Calculated properties

Q: What does RPBE//rev-vdW-DF2 give for the decomposition of adsorbed SiHOC(CH3)(CHC(CH3)(O)) to adsorbed acetylacetonate and adsorbed SiH on the silicon-terminated (111) surface of NiSi2 (acac: acetylacetonate) (remark: not checked against measurements)?
A: The ΔEr (each adsorbed species calculated separately) is 0.39 eV.

Task: estimate the HSE06 ΔSCF on r2SCAN geometries result for an In atom (with a share of the trapped electrons; neighbours O at 2.09, 2.10, 2.13 and 2.37 Å; nearest metal In at 2.98 Å; 3.73 Å from the defect) at interstitial H (charge -1; as a hydroxyl; nearest metals In at 2.6 Å, In at 2.8 Å, In at 2.8 Å, In at 2.9 Å and Ga at 3.0 Å) in a-InGaO (In:Ga = 3:1) (remark: not checked against measurements; a learned potential made the glass; the structure isn't a minimum in HSE06; it may ionize in a larger cell; metals trap two of the electrons, and in HSE06 such forms are almost never as stable as charge +1; includes a lasting rearrangement of the glass; without the cell's charged background, about 0.2 eV higher per unit of positive charge).
Answer: ΔEB(In 3d) with respect to the pristine-film In average -0.18 eV

Q: What does r2SCAN+rVV10//rev-vdW-DF2 give for the reaction Ni(CO)4* → Ni(CO)3* + CO* on Ni/Si-terminated NiSi(111) precovered with 2.6 H per nm² (1.16 nm² of surface per periodic cell) (remark: the same calculation in rev-vdW-DF2 missed its lab check on clean surfaces' barriers; only an estimate, as no saddle converged; the clean surface's value is doubtful)?
A: The TS energy shift, covered minus clean surface, gas-referenced is 0.26 eV.

Task: estimate the ωB97M-V/SMD//B3LYP-D4 result for the second intermediate in the aqueous cleavage of the Si-O bond of Si(OH)2F-OSiH3 (a cluster model of SiO2) by water (helped by F⁻) (3 further explicit waters, etchant at 1 mol/L, associative path; at this point: adduct).
Answer: WBI(Si–O_leaving) 0.54, IAO partial charge of the central Si 1.91 e and partial charge on the leaving oxygen from intrinsic atomic orbital analysis -1.02 e

Q: What does r2SCAN+rVV10 give for the etch step *OH + *OH → *O + H2O(g) (H2O forming from OH and a neighbouring OH; once the site has reacted with 2 HCl) on bare wz-ZnO(10-10) (simulation cell with a 1.34 nm² cross-section parallel to the surface) (remark: not checked against measurements; a better way to the gas may need less)?
A: The desorption energy of the volatile product is 1.30 eV.

Task: estimate the rev-vdW-DF2 result for the band of the skeletal bend at Mo bonded to five C and O (mixed with the skeletal bend at O bonded to C and Hf; skeletal bend at C bonded to Mo and O; the 3rd highest in wavenumber of 3 such; one mode per cell) at the reacting site after the step Mo(CO)6 → Mo(CO)5* + CO on hydroxylated m-HfO2(-111) with 2.3 terminal and 2.3 bridging OH groups per nm² (cell covering 1.3 square nanometres) (remark: not checked against measurements; the product may have lower forms).
Answer: IR intensity per cell with the field normal to the surface 2.3 km/mol

Task: estimate the r²SCAN result for the (11-23) twin boundary in WC-type MoP (remark: not checked against measurements).
Answer: GBE 1.921 J/m2 and V_exc per unit area 0.34 Å

Task: estimate the r2SCAN + transition-state theory result for H interstitial in an amorphous In-Ga mixed oxide (In:Ga = 1:2 by moles of metal) (structure 6, 180 atoms per cell) (remark: a learned potential made the glass; the activation energy is too high, to judge by measurements).
Answer: Ea from an Arrhenius fit of the defect diffusivity over 100–400 °C, charge state +1 1.12 eV and log10 D0 (cm²/s), q = +1, 100–400 °C -2.0